DFT results

- bare TiN(100), TiI4 adsorbed, 1.16 nm² cell: r2SCAN+rVV10 shortest distance from the molecule's Ti to the surface's N 1.98 angstrom, shortest distance from the molecule's I to the surface's Ti 2.88 angstrom, percentage elongation of the most stretched Ti-I bond of the adsorbate 10 %, Bader net charge of the adsorbate -0.89 e